First-principles data

* Mg2Zn2Se3Te in C2: PBEsol volume 26 Å³/atom
* Ga3Al2P2Sb3 in I-4m2, +1.5% shear, axes [110] and [001]: PBEsol energy relative to the unstrained cell 0.776 meV/atom, shear stress 0.658 GPa
* Ni3Zn2Sn in P-3m1: PET-OMat-S (machine-learned potential) (remark: without LO-TO splitting) top optical phonon 220 cm-1
* Ag4In4S6TeSe in P1: r²SCAN energy of formation -0.5 eV/atom
* cubic double perovskite Sr2AlNbO6, +1.5% isotropic strain within the (111) plane: PET-OMat-S (machine-learned potential) energy relative to the unstrained cell 5.836 meV/atom, mean in-plane stress, positive in tension 5.006 GPa
* Nb5TaC3N3 in P3m1: r²SCAN volume 11 Å³/atom
* CuNi5Mn2 in I4/mmm: PBEsol net moment 1.1 μB/atom
* Ti2Mo5Co in Pmmm, +1% uniaxial strain along [100]: HSEsol density of states within about 0.2 eV of the Fermi level 0.543 states/eV per atom, spin polarisation near the Fermi level 20.10 %, largest spin moment on one atom 1.796 μB
* C28H16S2 in P21/c, at 1.5 GPa: SCC-DFTB+LJ (tight binding) calculated smallest direct gap 2.201 eV
* YPd2Al3 in P6/mmm: r2SCAN+D3(BJ) density of states within about 0.2 eV of the Fermi level 0.392 states/eV per atom
* KSbI4 in C2/m, +0.75% isotropic strain within the (100) plane: rev-vdW-DF2 volume 43 Å³/atom
* CoSn2 in I4/mcm: SCAN+rVV10 density of states within about 0.2 eV of the Fermi level 0.449 states/eV per atom
* C4H2N2Se4 in P21/c, 4.5 GPa: rVV10 volume 13 Å³/atom
* Pb2SnTiO6 in Fm-3m: PBEsol volume 13 Å³/atom
* Sc4PAsBi2 in P2/m, -1% isotropic strain within the (010) plane: PBEsol volume 22 Å³/atom
* HfNbGaC in P-6m2, same cell size and shape as TiNbGaC: r²SCAN elastic constant C33 381.2 GPa, elastic constant C44 163.5 GPa, Poisson's ratio (Hill average) 0.265, longitudinal speed of sound in a polycrystal 6.385 km/s, transverse speed of sound in a polycrystal 3.611 km/s, elastic Debye temperature 496.8 K